{"formula": "Sr₂GaAlSe₅", "sg": "Cmc2₁, no. 36", "xc": "r2SCAN+rVV10", "formation enthalpy [eV/atom]": -1.5}